* amorphous oxide with a metal composition of In:Ga:Zn = 1:3:6, O atom (bonded to 4 Zn; 2.74 Å from the defect) at interstitial H (charge -1; as H on metal; nearest metals Zn at 1.6 Å, Zn at 1.8 Å, Ga at 2.5 Å, Zn at 3.1 Å and Zn at 3.3 Å): HSE06 on r2SCAN geometries (remark: such values missed their lab check; a learned potential made the glass; usually not the lowest form at this charge; the sign means little, as η is near 1) ¹⁷O quadrupolar coupling constant C_Q -1.28 MHz
* monoclinic ZrO2 (P2_1/c, #14), tantalum-oxygen pair (Ta_Zr–O_i), charge 0, spin 1/2, about C1 symmetry, nucleus: Zr with 7 O at 2.06 to 2.30 Å, 3.12 Å from the atom with the most spin: HSE06 hybrid DFT (remark: this charge is never the stable one; the sign means little, as η is near 1) ⁹¹Zr quadrupole coupling constant C_Q 22.6 MHz, nuclear quadrupole coupling asymmetry η 0.91
* low-density amorphous InGaZnO4 (4.75 g/cm³), Zn atom (neighbours O at 1.86, 1.93, 2.05 and 2.08 Å; nearest metal In at 2.84 Å; 2.71 Å from the defect) at an O vacancy (charge +2; the missing O was bonded to 2 Ga and 2 Zn; nearest metals Ga at 1.7 Å, Zn at 2.1 Å, Ga at 2.5 Å, Zn at 2.7 Å and Ga at 3.1 Å): r2SCAN meta-GGA (remark: such values missed their lab check; a learned potential made the glass; includes a lasting rearrangement of the glass) ⁶⁷Zn NMR quadrupolar coupling parameter C_Q -26.4 MHz, asymmetry parameter of the nuclear quadrupole interaction 0.68
* amorphous indium gallium zinc oxide (In:Ga:Zn = 1:1:2 in atomic ratio) with interstitial chlorine, at a site where it rests at charge -1 as a chloride ion, with Cl bonded to Zn at 2.42 Å, Ga at 2.54 Å, Zn at 2.61 Å, Fermi level at the conduction band minimum, against ½Cl2: HSE06 hybrid DFT (remark: a learned potential made the glass; not checked against measurements; one site in one model; includes a lasting rearrangement of the glass) charged-state formation energy (q = -1) -0.68 eV
* H_i defect in amorphous In-Si oxide, cation ratio In:Si = 5:1, charge +1, as a hydroxyl whose O is bonded to In at 2.05 Å, In at 2.15 Å, with the next O 1.64 Å from H: r2SCAN meta-GGA (remark: a learned potential made the glass; this method's wavenumbers just missed their lab check) harmonic O–H stretch wavenumber 3102 cm^-1, d_O-H 0.995 Å, Bader charge of the hydrogen atom 0.61 e
* initially bare anatase TiO2(101), after adsorbing 7.8 HCl per nm², 1.16 nm² cell: r2SCAN+rVV10 (remark: a rebuilt layer, which a real surface needn't reach) ⟨d(H–O)⟩ for added H bonded to 1 O 0.978 Å
* wurtzite GaN (P63mc), F on N's site next to Mn on Ga's site, in its lowest form at each charge: HSE06 hybrid DFT (remark: not checked against measurements) defect relaxation volume in charge state +1 at E_F = E_VBM 8.7 Å3, relaxation volume ΔV_rel of the +1 charge state, Fermi energy at the conduction band edge 14.8 Å3, biaxial strain coefficient of the formation energy ((001) plane, tensile strain positive) in charge state +1, Fermi energy at the valence-band maximum -194 meV/%, lowest slope of formation energy vs. tensile strain among defect orientations, uniaxial stress along [100], charge +1, Fermi level at the valence band maximum -71 meV/%, maximum strain derivative of the defect formation energy over orientations, uniaxial tension along [100], charge state +1, Fermi level at the VBM -63 meV/%
* wurtzite AlN, hafnium-titanium pair (Hf_Al–Ti_Al), charge +1, spin 1/2, about Cs symmetry: PBEsol on HSE06 geometries total aluminum spin population 0.08 electrons, total hafnium spin population 0.07 electrons, total nitrogen spin population 0.15 electrons, total titanium spin population 0.70 electrons
* β-Ga2O3 (C2/m, #12), iron-lithium pair (Fe_Ga–Li_Ga), charge 0, spin 5/2, on the Ga site with 4 O at a mean 1.84 Å and the Ga site with 6 O at a mean 2.00 Å, about C1 symmetry, nucleus: Li with 4 O at 1.81 to 2.00 Å, part of the defect, 3.27 Å from the atom with the most spin: r2SCAN on HSE06 geometries isotropic HFCC of ⁷Li -0.41 MHz, axial component b of the ⁷Li hyperfine tensor (A∥ = A_iso + 2b) -0.60 MHz, C_Q(⁷Li) 0.16 MHz, integrated spin magnetization in the atom's Voronoi volume 0.000 electrons
* quartz (SiO2) (P3_221, #154), gallium-gallium pair (Ga_Si–Ga_Si), charge -1, spin 1/2, about C1 symmetry, nucleus: Si with 4 O at 1.58 to 1.63 Å, 3.62 Å from the atom with the most spin: PBEsol on HSE06 geometries (remark: the isotropic part lacks core polarization) isotropic HFCC of ²⁹Si 2.77 MHz, anisotropic ²⁹Si hyperfine constant b (A∥ = a + 2b) -0.33 MHz
* cubic In2O3, hafnium-vacancy pair (Hf_In–v_In), charge -1, spin 1/2, on the In site with 6 O at a mean 2.18 Å and the In site with 6 O at a mean 2.19 Å, about C1 symmetry, nucleus: In with 6 O at 2.10 to 2.27 Å, 2.22 Å from the atom with the most spin: PBEsol on HSE06 geometries (remark: this charge is never the stable one; the sign means little, as η is near 1) ¹¹⁵In nuclear quadrupole coupling constant 154 MHz
* clean W(110) surface after addition of 21.2 H/nm², recoil ejection of WH from the surface, kick along the outward normal to the group WH as a whole with ligands that it shared with its neighbours, which has 10 W-W, 3 W-H and 1 H-W bonds to the surface and whose W lies 1.21 Å below the highest atom, 0.85 nm² cell at 0 K, one trajectory after a recoil of 10.95 eV: r2SCAN molecular dynamics polar emission angle of WH4 on clearing the surface 13 deg, parallel kinetic energy E_∥ of WH4 on clearing the surface 0.01 eV, KE_rot + KE_vib of WH4 as it clears the surface 0.39 eV, slab kinetic energy as WH4 clears the surface 1.79 eV, max. displacement in the slab as the WH4 group gets clear 1.68 Å
* hydroxylated α-Al2O3(0001) with 15.3 bridging OH per nm², reaction O-H* + O-Al(acac)2* → (O)2Al(acac)* + Hacac (later ligand exchange; following O-H* + Al(acac)3 → O-Al(acac)2* + Hacac; the grafted Al is bonded to one O and two OH of the surface), 1.37 nm² cell: r2SCAN+rVV10 vacuum-aligned highest occupied eigenvalue of the initial slab -5.13 eV, slab LUMO energy relative to vacuum before the reaction step -1.91 eV, outward dipole change Δμ per cell (TS − initial surface) 0.18 e Å, q_Hirshfeld(reacting H) at the TS 0.13 e
* amorphous oxide with a metal composition of In:Ga:Zn = 4:1:1, O atom (bonded to 3 In at 2.00 to 2.15 Å), defect-free, quenched sample 7: HSE06 on r2SCAN geometries (remark: such values missed their lab check; a learned potential made the glass) ¹⁷O quadrupolar coupling constant C_Q 4.21 MHz
* the reaction N2H4* → 2 NH2* on Ru(0001) precovered with 5.9 CH3 per nm², 1.02 nm² cell: harmonic transition-state theory on rev-vdW-DF2 (remark: this method missed its lab check on clean surfaces' barriers) 200 °C forward rate constant, log10(k/s⁻¹) 10.9, 300 °C forward rate constant, log10(k/s⁻¹) 11.3, 400 °C forward rate constant, log10(k/s⁻¹) 11.6, log10 of the backward rate constant in site⁻¹ s⁻¹ at 300 °C and unit coverages -4.0
* Ge-for-Ga substitution at a Ga dangling bond with three N back-bonds near the interface of Si3N4 on polar Al0.25Ga0.75N surfaces, 0.6 Å into the Al0.25Ga0.75N from interface 1, the metal face, (0001), of Al0.25Ga0.75N against Si3N4: HISS (remark: one site in one model; one charge is only metastable; the carrier is trapped on other atoms nearby; the same calculation in HSE06 missed its lab check) thermodynamic charge transition level ε(-1/-2) referenced to the Al0.25Ga0.75N valence band maximum 4.78 eV
* reaction Zr(CH3O)(MeCp)2(CH3)* → Zr(cyclo[C(CH3)CHCCHCH])(CH3O)(MeCp)(CH3)* + H* on Al-terminated D023-ZrAl3(110): r2SCAN+rVV10//rev-vdW-DF2 (remark: the same calculation in rev-vdW-DF2 missed its lab check) forward barrier E_a,fwd, referenced to the adsorbed reactant 0.94 eV, E_a,app (from the gas-phase reactant) -0.48 eV
* amorphous Ga-Zn oxide (Ga:Zn = 1:1), Ga atom (bonded to 4 O; to 5 O without the defect; 2.10 Å from the defect) at an O vacancy holding one H (charge +1; as H on metal; the missing O was bonded to 1 Ga and 3 Zn; nearest metals Zn at 2.0 Å, Zn at 2.0 Å, Ga at 2.1 Å, Zn at 2.1 Å and Ga at 3.2 Å): HSE06 on r2SCAN geometries (remark: such values missed their lab check; a learned potential made the glass) gallium-71 quadrupolar coupling C_Q -21.5 MHz
* (110)-oriented germanium in which every top surface atom carries one H atom, etch step (*Ge)(*GeH)2Ge(OH) + H2O(g) → (*GeH)2Ge(OH)2 + *GeH (H2O breaking the Ge-Ge back bond), 1.36 nm² cell: r2SCAN+rVV10 (remark: not checked against measurements) initial-state adsorption energy E_ad (negative for binding) -0.37 eV, reaction energy ΔE_r (product relative to isolated reactants) 0.30 eV
* ZnF2(110) with one added ZnF2 unit, ligand transfer F* + AlCl(CH3)2 → Cl* + AlF(CH3)2, which hands Cl to the added Zn atom (originally bonded to 5 F), 1.65 nm² cell: r2SCAN+rVV10 (remark: the product has a lower form) bond distance of the new Cl–Zn bond in the final state 2.09 Å
* V_Ga-H complex near the interface of SiO2 on polar GaN faces, 3.3 Å into the GaN from interface 1, the Ga face, (0001), of GaN against SiO2: HISS (remark: one site in one model; the same calculation in HSE06 missed its lab check) thermodynamic charge transition level ε(0/-1) referenced to the GaN valence band maximum 1.55 eV, thermodynamic charge transition level ε(-1/-2) referenced to the GaN valence band maximum 1.92 eV
* monoclinic HfO2(-111) with hydroxyl coverages of 2.3 OH/nm² (terminal) and 2.3 OH/nm² (bridging), reaction OH* + CF3COOH → O2CCF3* + H2O (surface group's replacement), 1.31 nm² cell: HSE06-D3(BJ)//r2SCAN+rVV10 (remark: not checked against measurements; a barrierless path may exist; a higher saddle may lie on the way; the saddle covers only a later part of the step; the saddle covers only part of the step; the saddle may be that of another motion) E_a,rev (from adsorbed products) 0.30 eV
* InMe3 adsorbed on fluorinated MgO(111), with 13.1 bridging F per nm², coverage 1.09 per nm², intact: rev-vdW-DF2//r2SCAN+rVV10 (remark: not checked against measurements) ΔE_ads (negative means binding) -0.35 eV
* the reaction (CH3)2NNH2* → N(CH3)2* + NH2* on Ir(111) precovered with 7.8 CO per nm², 1.03 nm² cell: harmonic transition-state theory on rev-vdW-DF2 (remark: this method missed its lab check on clean surfaces' barriers; the layer rearranges into a higher form than its reference, and a lower one may exist; may be too fast, as any rise to the separated fragments isn't counted) 200 °C forward rate constant, log10(k/s⁻¹) 7.2, 300 °C forward rate constant, log10(k/s⁻¹) 8.4, 400 °C forward rate constant, log10(k/s⁻¹) 9.3